[r2SCAN+rVV10] Sn–Zn–O glass (20.6 at.% Sn, 19 at.% Zn and 60.3 at.% O) (remark: a learned potential made the glass): density ρ = 6.190 g/cm³, modulus of elasticity in tension = 115.657 GPa, ⟨CN_cation⟩ = 5.164, mean bond length = 2.040 angstrom, formation energy per atom (E_form) = -1.691 eV atom⁻¹